Computed values

We ran HSE on the F_O defect in melt-quenched amorphous InGaZnO$_{4}$ (quench rate: 270 K/ps) (site-averaged, E$_{F}$ at the CBM, relative to ½F$_{2}$ and ½O$_{2}$) (remark: a learned potential made the glass; not checked against measurements; some of its traps are shallow in r2SCAN, and may ionise in a larger cell) and found that its formation energy in charge state -1 is 0.40 eV.
When the CH$_{2}$CH$_{2}$CH$_{2}$CHCH$_{2}$CH$_{2}$CHCH ring adsorbed on Ir(100) is calculated with rev-vdW-DF2, the closest C(ads)–Ir(surf) contact is 2.14 Å, the closest H(ads)–Ir(surf) contact is 1.91 Å, the maximum C-C bond length within the adsorbate is 1.53 Å and the C–H bond distance in the adsorbate is 1.15 Å.
We ran rev-vdW-DF2 on the band of the O-H stretch of OH bonded to Hf and Si (one mode per cell) at the reacting site after the step O-Hf(NEtMe)(OH)2* + H2O → O-Hf(OH)3* + HNEtMe (earlier: Hf(NEtMe)4 binds at O-H and loses NEtMe as HNEtMe, then H2O replaces the grafted group's NEtMe with OH, releasing HNEtMe (twice)) on α-cristobalite SiO$_{2}$(101) slab bearing 4.9 single silanols (≡Si-OH) per square nanometer of surface (cell area 1.6 nm²) (remark: such values missed their lab check in r2SCAN+rVV10; the product may have lower forms) and found that its harmonic frequency is 3574 1/cm.
When the reaction HCOOH* → HCO* + OH* on Rh(111) precovered with 3.0 CH2CHCH2 per nm² (1.01 nm² cell) is calculated with harmonic transition-state theory on r2SCAN+rVV10//rev-vdW-DF2 (remark: the same calculation in rev-vdW-DF2 missed its lab check on clean surfaces' barriers; the slab's lower magnetic state isn't used), the log₁₀ of the forward rate constant k$_{f}$ (s⁻¹) at 200 °C is 9.7, the log₁₀ of the forward rate constant k$_{f}$ (s⁻¹) at 300 °C is 10.2 and the log₁₀ of the forward rate constant k$_{f}$ (s⁻¹) at 400 °C is 10.4.
When a freestanding nanowire (growth direction [100], diameter 1.02 nm) of titanium monosilicide (space group Pnma) (36-atom Ti$_{18}$Si$_{18}$ repeat unit) is calculated with PBEsol on rescaled r2SCAN geometries (remark: functionals differ widely on its moments), the largest local magnetic moment on any atom is 0.00 Bohr magnetons.
When OH$_{2}$_Se defect in free-standing single-layer 2H-WSe$_{2}$ is calculated with HSE (remark: the same atoms are lower as another defect; such sites, shapes and spins missed their lab check), the total spin moment, charge state +2 is 0.0 Bohr magnetons, the total spin moment, charge state +1 is 1 Bohr magnetons, the total spin moment, charge state 0 is 0.0 Bohr magnetons and the total spin moment, charge state -1 is 1 Bohr magnetons.
When W on Hf's site next to interstitial H in monoclinic HfO2 (space group P21/c) (net spin 1 μB at charge +2 and 2 μB at charge +1, in a metastable form at charge +1) is calculated with DD-r2SCAN (remark: the pair isn't bound at some charges; the host also self-traps holes; such values missed their lab check), the vertical emission energy for recombination of a valence band hole with the defect in charge state +1 is 2.58 eV and the vertical photoionisation energy for hole release from charge state +2 is 4.63 eV.
When interstitial titanium (Ti$_{\mathrm{i}}$) diffusion in cubic yttrium oxide (path: the lowest for long-range travel, charge +4) is calculated with GGA-PBEsol (remark: depends on the cell's size; not checked against measurements), the migration barrier is 1.86 eV, the migration volume (positive if pressure raises the barrier) is -0.6 Å^3, the strain derivative of the migration barrier for biaxial strain in the (001) plane (tensile positive), minimum over orientations is -176 meV/%, the maximum ∂E$_{m}$/∂ε$_{biax}$ over orientations, (001) plane, tensile strain positive is 126 meV/%, the minimum strain derivative of the migration barrier over orientations, uniaxial stress along [110] (tensile strain positive) is -159 meV/% and the highest change in migration barrier per unit tensile strain over all orientations, uniaxial stress along [110] is 140 meV/%.
When the gas-phase dissociative electron attachment e⁻ + Mo(CO)5(NMe3) → Mo(CO)5⁻ + NMe3 is calculated with B2GP-PLYP-D3(BJ)//ωB97X-D3(BJ) (remark: not checked against measurements), the reaction threshold energy from thermochemistry at 0 K is -0.44 eV.
We ran HSE on selenium on the zinc site (Se$_{\mathrm{Zn}}$) in zinc selenide (total magnetic moment 0 μB for q = 0 and 1 μB for q = -1) (remark: such values missed their lab check) and found that its Franck–Condon shift d$_{FC}$ in charge state 0, from the geometry of charge state -1 is 1.01 eV.
When a bilayer of α-In2Se3-type In2Te3 (fourfold side down) midway between AbBcA BcCaB and AbBcA CaAbC stacking (stacking written from the bottom layer up, anion sites capitalized) is calculated with HSE06-D3(BJ) on r2SCAN+rVV10 geometries (remark: not checked against measurements; a layer's own planes slip at some shifts, so it may keep its form only by symmetry; sensitive to the layer spacing, which this method didn't relax), the ΔE relative to AbBcA BcCaB stacking is 56.70 meV per unit cell.
We ran HSE on the zinc–lithium complex (Zn$_{\mathrm{Ga}}$–Li$_{\mathrm{Ga}}$) in gallium nitride (charge -1, spin 1, about Cs symmetry, nucleus: Ga with 4 N at 1.90 to 1.95 Å, 1.95 Å from the atom with the most spin, mean of 2 alike) (remark: the isotropic part lacks core polarization) and found that its ⁶⁹Ga isotropic hyperfine coupling is -50.3 MHz and its b(⁶⁹Ga) (axial hf term, A∥ = a + 2b) is 0.56 MHz.